We ran r²SCAN on Al2SiTe (I-42d, no. 122) and found that its magnetic moment is 0.00 Bohr magnetons per atom.
When LiIn3P2S2 (Fmm2, no. 42) is calculated with r²SCAN, the magnetic moment is 0.00 Bohr magnetons per atom.
We ran r²SCAN on Th3Hg2C (Pmmn) and found that its magnetic moment is 0.00 Bohr magnetons per atom.
When Li4TiS4 (I-42m, no. 121) is calculated with r²SCAN, the magnetic moment is 0.00 Bohr magnetons per atom.
We ran HSE06+D3 on Ra3Sc2O5I2 (I4/mmm, no. 139) and found that its magnetic moment is 0.00 Bohr magnetons per atom.
When Y5SnTe4 (I4/m, no. 87) is calculated with r2SCAN+rVV10, the magnetic moment is 0.00 Bohr magnetons per atom.
We ran r2SCAN+rVV10 on Pd2In3 (P-3m1, no. 164) and found that its magnetic moment is 0.00 Bohr magnetons per atom.
We ran r2SCAN+U on Cu2Mg3O5 (C2/m) and found that its magnetic moment is 0.00 Bohr magnetons per atom.
We ran r²SCAN on Tm2FeCo2 (Immm, no. 71) (remark: 4f moments left out) and found that its magnetic moment is 0.00 Bohr magnetons per atom.
We ran r²SCAN on SrCdS2 (Pnma, no. 62) and found that its magnetic moment is 0.00 Bohr magnetons per atom.
When ZnTe (F-43m, no. 216) is calculated with LAK, the magnetic moment is 0.00 Bohr magnetons per atom.
We ran r²SCAN on Ca3PdAu (P2_1/c, no. 14) and found that its magnetic moment is 0.00 Bohr magnetons per atom.
When fergusonite YNbO4 is calculated with rev-vdW-DF2, the magnetic moment is 0.00 Bohr magnetons per atom.
When AlSiCN (Pmn2_1, no. 31) is calculated with r²SCAN, the magnetic moment is 0.00 Bohr magnetons per atom.
We ran HSE06 on ScAsTe (Pnma, no. 62) and found that its magnetic moment is 0.00 Bohr magnetons per atom.
When CaCo2As2 (I4/mmm, no. 139) is calculated with r²SCAN, the magnetic moment is 0.33 Bohr magnetons per atom.
When YHfCoAs2 (P6_3mc, no. 186) is calculated with r²SCAN, the magnetic moment is 0.00 Bohr magnetons per atom.
When AlSe4Cl4 (Pca2_1, no. 29) is calculated with HSE06, the magnetic moment is 0.00 Bohr magnetons per atom.
When Na3Co2SbO6 (C2/m, no. 12) is calculated with r2SCAN+U (remark: the magnetic order is undecided), the magnetic moment is 0.50 Bohr magnetons per atom.
When ScAu3 (Pmmn, no. 59) is calculated with r²SCAN, the magnetic moment is 0.00 Bohr magnetons per atom.
We ran r²SCAN on Cs4IrO5 (I4, no. 79) and found that its magnetic moment is 0.00 Bohr magnetons per atom.
When HgZnSeS (R3m) is calculated with r2SCAN+rVV10, the magnetic moment is 0.00 Bohr magnetons per atom.
We ran r2SCAN+rVV10 on Hg3BeSe4 (I-42m, no. 121) and found that its magnetic moment is 0.00 Bohr magnetons per atom.
When SrAuSi3 (I4mm, no. 107) is calculated with r²SCAN, the magnetic moment is 0.00 Bohr magnetons per atom.
We ran HSE06+D3 on AsTeSe (C2/m, no. 12) and found that its magnetic moment is 0.00 Bohr magnetons per atom.
We ran r2SCANh on MgZn3Te4 (I-42m, no. 121) and found that its magnetic moment is 0.00 Bohr magnetons per atom.
We ran r²SCAN on Ca3N2 (P-3m1, no. 164) and found that its magnetic moment is 0.00 Bohr magnetons per atom.
When gamma-N is calculated with rev-vdW-DF2, the magnetic moment is 0.00 Bohr magnetons per atom.
When Mg2Ti3O8 (P31c) is calculated with r2SCAN+rVV10, the magnetic moment is 0.00 Bohr magnetons per atom.
When CuGa2O4 (I4_1/amd, no. 141) is calculated with r2SCAN+U, the magnetic moment is 0.00 Bohr magnetons per atom.
We ran r²SCAN on SnSi2O6 (C2/c) and found that its magnetic moment is 0.00 Bohr magnetons per atom.
We ran r²SCAN on Nb2B3 (Cmcm, no. 63) and found that its magnetic moment is 0.00 Bohr magnetons per atom.